Computed values

Within MS1, Na2TaBiO6 in Fm-3m is found to have a theoretical band gap of 1.16 eV.

Within DD-PBE0, Ca2SSe in R-3m (under uniaxial strain of +0.75% in the [0001] direction) is found to have a theoretical band gap of 3.34 eV.

Within HSE, In4AsSb3 in I-42m is found to have a theoretical band gap of 0.26 eV.

Within DFT-LDA, BiSbV2O8 in P2 is found to have a theoretical band gap of 2.54 eV.

In3Te4 in R-3m (under uniaxial strain of +0.75% in the [1-100] direction) was studied in HISS+SOC, where its theoretical band gap equals 0.00 eV.

Within HSE, TaMoRu3Rh3 in P-6m2 is found to have a theoretical band gap of 0.00 eV.

Mg2TeSe in Pmc2_1 was studied in evGW@r2SCAN, where its theoretical band gap equals 3.88 eV.

Within BLYP, Sn2O3 in P21/c (on the lattice of Pb2O3) is found to have a theoretical band gap of 1.11 eV.

Within r2SCAN-L, Ti4Fe in I4/m (at 6 GPa) is found to have a theoretical band gap of 0.00 eV.

Within HSE, PbSnSeTe in R3m is found to have a theoretical band gap of 0.35 eV.

HfNiSi in P4/nmm was studied in HSE, where its theoretical band gap equals 0.00 eV.

aluminium arsenide (+2% (111) biaxial strain, out-of-plane dimension fixed) was studied in DSH, where its theoretical band gap equals 2.26 eV. In experiments on unstrained AlAs (zinc blende, F-43m), the band gap is 2.2 eV (300 K).

Na2HgTe2 in I4/mmm was studied in HSE, where its theoretical band gap equals 1.64 eV.

AlSb2O4Br in P4/mmm was studied in evGW0@r2SCAN, where its theoretical band gap equals 2.64 eV.

Within rVV10+SOC, SrAsH in P2_1/m (under biaxial strain of -1.6% in the (010) plane) is found to have a theoretical band gap of 0.37 eV.

Within SCAN, BaMgO2 in Cmcm is found to have a theoretical band gap of 3.73 eV.